Simulation summary

With r²SCAN, we obtain for Pd2AgGa6 [C2/m] a number of electrons in occupied 4p states per Ga atom of 2.0 and an EF-referenced center of mass of the occupied Ga 4p partial DOS of -3.93 eV. With r²SCAN, we obtain for Sr2Ir3PtSn4 [#115] a number of electrons in occupied 5d states per Ir atom of 8.3, an EF-referenced center of mass of the occupied Ir 5d partial DOS of -2.49 eV, a number of electrons in occupied 5d states per Pt atom of 9.1, an EF-referenced center of mass of the occupied Pt 5d partial DOS of -3.55 eV, a number of electrons in occupied 5s states per Sn atom of 1.5 and an EF-referenced center of mass of the occupied Sn 5s partial DOS of -7.98 eV. Calculations on Rh3Al4 [#166] with r²SCAN yield a density of electronic states at εF of 0.48 per eV per atom. Calculations on C14H16 [#2] with r2SCAN+rVV10 yield a C24 of 0.3 GPa, a C25 of 1.6 GPa, a C26 of -0.6 GPa, a C34 of -2.5 GPa, a C35 of -1.8 GPa and a C36 of 0.5 GPa. Calculations on In2UBr2Cl4 [#12] with r2SCAN+U yield a magnetic moment at the U site of 1.90 μ_B. Calculations on BiIn2RuO8 [#65] with r²SCAN yield a Weiss constant θ of -87 K. Calculations on C15H16FeO2 [P21] with HSE06 yield a calculated energy band gap of 4.91 eV. With r²SCAN, we obtain for Y3MgRhIr2Sn2 [#38] a volume per atom of 21.0 Å³ per atom. Calculations on Zn3Ga12Al [#2] with r²SCAN yield a mean atoms-in-molecules (AIM) charge on Zn of 0.05 e, a mean atoms-in-molecules (AIM) charge on Ga of -0.08 e and a mean atoms-in-molecules (AIM) charge on Al of 0.85 e. With r²SCAN, we obtain for Sc3In2 [#166] a density of electronic states at εF of 0.86 per eV per atom. With r²SCAN, we obtain for Cu3TeS4 [#31] a ρλ figure of merit along the worst transport axis of 38.3 ×10⁻¹⁶ Ω m². Calculations on CaPdSb [#187] with r²SCAN yield a width of the hyperbolic region of 0.14 eV and an absorptive part ε2 of the interband dielectric function averaged from 800 to 2500 nm of 6.5.